With r2SCAN, we obtain for BaZnSnF6 (space group P3, no. 143) a highest phonon frequency of 471 cm-1, a highest longitudinal phonon frequency at gamma of 471 cm-1, a mean phonon frequency of 204 cm-1, a Debye temperature of the mean phonon frequency of 391 K, a widest phonon gap of 0 cm-1 and a zero point energy of 37.9 meV/atom.